Simulation summary

Calculations on YRhIrGe2 (I-4m2) with DFT-r2SCAN yield an unscreened Drude plasma frequency ħω_p of 4.26 eV, a smallest principal Drude plasma energy ħω_p of 3.51 eV, an energy of the lowest plasmon mode of 15.36 eV, a solar absorptance of an opaque sample of 46 %, a visible light transmittance of a 10 nm film of 30 % and a hyperbolic bandwidth of 0.00 eV.